Computed values

According to r2SCAN, monoclinic Pr8Ru3Ir2 in C2/m has a ΔH_f of -0.28 eV atom⁻¹.

According to HSE06, rhombohedral LiLaSe2 in R-3m has a ΔH_f of -1.92 eV atom⁻¹.

According to r2SCAN, monoclinic TlMn2S4 in P2/m has a ΔH_f of -0.75 eV atom⁻¹.

According to r2SCAN, tetragonal Nb3Te2 in I4/mmm has a ΔH_f of -0.41 eV atom⁻¹.

According to r2SCAN, Ti5VC5 in C2/m has a ΔH_f of -0.85 eV atom⁻¹.

At the r2SCANh level, orthorhombic nickel tellurite in Pnma shows a ΔH_f of -1.20 eV atom⁻¹.

At the r2SCAN level, tetragonal BiCrO4 in I4_1/amd shows a ΔH_f of -1.68 eV atom⁻¹.

At the r2SCAN level, orthorhombic ZrFe3Si2 in Pmmn shows a ΔH_f of -0.46 eV atom⁻¹.

At the r2SCAN level, SrLaMnNbO6 in P21 shows a ΔH_f of -3.11 eV atom⁻¹.

At the r2SCAN+U level, rhombohedral In3CrO6 in R-3 shows a ΔH_f of -2.04 eV atom⁻¹.

According to r2SCAN+rVV10, As4Te3 in R-3m has a ΔH_f of 0.04 eV atom⁻¹.

According to r2SCAN+rVV10, monoclinic ZrSeS in P2_1/m has a ΔH_f of -1.68 eV atom⁻¹.